DFT results

With DFT (LDA), we obtain for β-Sn (I41/amd) (+4.5% biaxial strain in the (001) plane, other dimensions held) a density of states N(E) averaged over approximately EF ± 0.2 eV of 0.536 states/eV per atom and a ⟨vF⟩ of 12.09 10⁵ m/s.